Computed values

[PET-OMAD-S (machine-learned potential)] YZnIn (space group C2/m): lowest optical phonon at the zone centre (negative if imaginary) = 52.10 cm⁻¹